Simulation summary

harmonic transition-state theory on RPBE//rev-vdW-DF2 gives isomerization of the cyclic adsorbate cyclo[CH(O)CHCHCHCH]* to ring-opened CHCHCHCHCHO* on Ir(111) a log₁₀ of the forward rate constant k_f (s⁻¹) at 200 °C of 5.6, a log₁₀ of the forward rate constant k_f (s⁻¹) at 300 °C of 7.0, a log₁₀ of the forward rate constant k_f (s⁻¹) at 400 °C of 8.0 and a lg(k_rev/s⁻¹) at 300 °C of 6.2.